Computed values

r²SCAN+rVV10 predicts that monoclinic CaAgScTe3 (C2/m, monoclinic) has a shear modulus of 22.2 GPa, a Young's modulus of 57.9 GPa, a Poisson ratio of 0.30, a density of 5.65 g/cm³, a hydrostatic bulk modulus of 48.9 GPa and a universal anisotropy index of 0.20.
r²SCAN gives tetragonal Sr2HfO4 (I4_1/acd, tetragonal) an electrons per atom (filled shells, Hf 5d) of 1.8, a band centre from the valence band top (filled shells, Hf 5d) of -2.68 eV, an electrons per atom (filled shells, O 2p) of 5.2 and a band centre from the valence band top (filled shells, O 2p) of -1.44 eV.
r²SCAN gives ZrCu3Al2 (P6/mmm) an electrons per atom (filled shells, Zr 4d) of 3.2, a band centre from the Fermi level (filled shells, Zr 4d) of -1.73 eV, an electrons per atom (filled shells, Cu 3d) of 9.7, a band centre from the Fermi level (filled shells, Cu 3d) of -3.48 eV, an electrons per atom (filled shells, Al 3p) of 2.6 and a band centre from the Fermi level (filled shells, Al 3p) of -3.47 eV.
r²SCAN gives rhombohedral Dy2Cu12Ga5 (R-3m, rhombohedral) (remark: metallic, and in good metals electrons carry most of the heat) a bulk over shear modulus of 2.42, a longitudinal sound speed of 4.66 km/s, a transverse sound speed of 2.40 km/s, a mean sound speed of 2.69 km/s, a Debye temperature of 331 K and a minimum lattice thermal conductivity of 0.90 W/(m K).
HSE06 gives monoclinic Ni2Rh6Zn (C2/c, monoclinic) a theoretical band gap of 0.00 eV.
r²SCAN gives NbVO5 (P4/nmm) an electron mass (in the ab plane) of 0.68 m_e and an electron mass (along c) of 24 m_e.
HSE06 gives rhombohedral SrHgO2 (R-3m, rhombohedral) a theoretical least direct gap of 4.23 eV, a theoretical band gap with spin-orbit coupling of 3.95 eV and a theoretical least direct gap with spin-orbit coupling of 4.16 eV.
r²SCAN shifted to the HSE06 gap + SOC predicts that tetragonal Cd3ZnTe4 (I-42m, tetragonal) has a refractive index at 589 nm (across c) of 3.02 and a refractive index at 589 nm (along c) of 3.04.
r²SCAN+rVV10 predicts that rhombohedral KSmTe2 (R-3m, rhombohedral) has a field gradient Vzz (K) of -0.76 ×10²¹ V/m², a field gradient's asymmetry (K) of 0.00, a quadrupole coupling size (K) of 1.10 MHz, a highest NQR line (K) of 0.551 MHz, a field gradient Vzz (Te) of -0.149 ×10²¹ V/m² and a field gradient's asymmetry (Te) of 0.00.
r²SCAN predicts that tetragonal Cr5B2P (I4/mcm, tetragonal) has a log moment slope with log volume of 4.42 and a hydrostatic bulk modulus of 183 GPa.
r²SCAN+U gives cubic Tl4PaU3O12 (Im-3m, cubic) a nearest neighbours (U–O) of 2.16 Å, a nearest neighbours (Pa–O) of 2.18 Å and a nearest neighbours (Tl–O) of 3.07 Å.
r²SCAN predicts that cubic Y6Al2C (Fm-3m, cubic) has a reflectance (450 nm) of 50 %, a reflectance (550 nm) of 47 %, a reflectance (633 nm) of 53 % and a reflectance (650 nm) of 55 %.
r²SCAN gives tetragonal Zr2Ni9Sn (P4/mmm, tetragonal) a formation energy of -0.32 eV per atom.
r²SCAN+rVV10 predicts that monoclinic Ge2OF4 (Cc, monoclinic) has an electron density of states mass of 2.1 m_e, an effective density of conduction states at 300 K of 7.7e+19 per cm³, a distance to the next conduction band of 0.76 eV, a hole mass of 6.9 m_e, a hole density of states mass of 7.3 m_e and an effective density of valence states at 300 K of 5e+20 per cm³.
r²SCAN shifted to the HSE06 gap predicts that AcCoN3 (C2/m) has a refractive index at long wavelengths of 2.93, an electronic permittivity of 8.59, a refractive index at 589 nm of 3.25, a birefringence at long wavelengths of 1.271, a birefringence at 589 nm of 2.258 and an onset of direct absorption at 1 per μm of 1.81 eV.
r²SCAN+U gives triclinic CuFe2(AsO4)2(OH)2 (P-1, triclinic) a hole mass (at 9° from [111]) of 14 m_e and a hole mass (at 21° from [1−1−1]) of 25 m_e.
HSE06 gives rock salt NdN (remark: 4f levels left out) a theoretical band gap of 0.58 eV.
r²SCAN gives tetragonal Ni6IrPd (P4/mmm, tetragonal) a magnetic moment of 0.76 μB per atom.
r²SCAN predicts that K3Hg4F12 (Im-3) has a formation energy of -2.00 eV per atom.
r²SCAN gives monoclinic Ca2HgO2Cl2 (C2/m, monoclinic) a hole mass (at 3° from a) of 1.8 m_e, a hole mass (along b) of 4.6 m_e and a hole mass (at 3° from the normal to the ab plane) of 5.3 m_e.
r²SCAN predicts that rhombohedral TiPt2Al4 (R-3m, rhombohedral) has a nearest neighbours (Pt–Al) of 2.52 Å and a nearest neighbours (Ti–Al) of 2.73 Å.
HSE06 gives orthorhombic CaBiO3 (Pnma, orthorhombic) a theoretical band gap of 0.00 eV.
r²SCAN gives Ba3Sr6Ca2 (C2/m) a mean Bader basin volume (Ba) of 58.7 Å³, a mean Bader basin volume (Sr) of 53.3 Å³ and a mean Bader basin volume (Ca) of 64.3 Å³.
r²SCAN+rVV10 predicts that monoclinic AuSb4 (P2_1/c, monoclinic) has a colour CIELAB (L*) of 79, a colour CIELAB (a*) of 1, a colour CIELAB (b*) of 1 and a colour CIELAB (C*) of 1.
r²SCAN predicts that orthorhombic Ca2AlF7 (Pnma, orthorhombic) has a distance to the next valence band of 0.00 eV.
HSE06 predicts that triclinic Y4(Te4O10)(SO4)4 (P-1, triclinic) has a theoretical least direct gap of 5.13 eV, a theoretical band gap with spin-orbit coupling of 5.10 eV and a theoretical least direct gap with spin-orbit coupling of 5.10 eV.
r²SCAN gives tetragonal Ni6GeSe2 (I4mm, tetragonal) a magnetisation of 0.011 T and a spin polarisation at Fermi level of 19 %.
r²SCAN gives rhombohedral Ti2CuAl3 (R-3m, rhombohedral) a states at the Fermi level of 0.40 per eV per atom.
r²SCAN predicts that Sc2ZrCo4Ge4 (Immm) has a largest spin moment within a sphere of 1.32 μB and a best other order less best altermagnet of -86 meV per magnetic atom.
r²SCAN gives tetragonal La2FeIr4P3 (P-4m2, tetragonal) a nearest neighbours (Ir–P) of 2.36 Å, a nearest neighbours (Fe–Ir) of 2.42 Å and a nearest neighbours (La–P) of 3.15 Å.
r²SCAN+U predicts that triclinic ZnV4(PO4)6 (P-1, triclinic) has an electron density of states mass of 6.6 m_e, an effective density of conduction states at 300 K of 4.2e+20 per cm³, a distance to the next conduction band of its spin of 0.02 eV, a hole mass of 42 m_e, a hole density of states mass of 11 m_e and an effective density of valence states at 300 K of 9.4e+20 per cm³.
r²SCAN gives orthorhombic LuYS3 (Cmcm, orthorhombic) a nearest neighbours (Lu–S) of 2.62 Å and a nearest neighbours (Y–S) of 2.70 Å.